With MACE-MPA-0 (machine-learned potential), we obtain for SnHfGeSiO₈ [P-1] a volume of 10.7 Å³/atom.